DFT results

MnTe [F-43m] / Meep, on r2SCAN+rVV10 with the gap of HSE06 / wire-grid polarizer extinction ratio at 365 nm 12.6 dB / transmittance of the wire-grid polariser at a wavelength of 365 nm 78 %